Computed values

crystal	case	functional	remark	E$_{a}$ from the adsorbed state [eV]	E$_{TS}$ relative to the separated reactants [eV]
amorphous SiO$_{2}$ surface bearing 4.1 OH groups per nm²	reaction O-H* + Y(MeCp)3 → O-Y(MeCp)2* + MeCpH (Y(MeCp)3 = tris(methylcyclopentadienyl)yttrium), 1.45 nm² surface unit cell	optB88-vdW//r2SCAN+rVV10	r2SCAN+rVV10 missed its lab check on barriers; one patch of a glass that a learned potential made; the slab has a lower form	0.61	-1.13